DFT results

crystal, case, theory, decadic logarithm of the forward rate coefficient in s⁻¹ at 200 °C, decadic logarithm of the forward rate coefficient in s⁻¹ at 300 °C, decadic logarithm of the forward rate coefficient in s⁻¹ at 400 °C, "lg(k_rev/s⁻¹) at 300 °C, site-normalised, unit coverages"
reaction Ru(Me-amd)* → Ru(CH3NC(CH3)NCH2)* + H* on Ru(10-11), "Me-amd: N,N'-dimethylacetamidinate", harmonic transition-state theory on RPBE//rev-vdW-DF2, 11.7, 12.1, 12.3, 4.8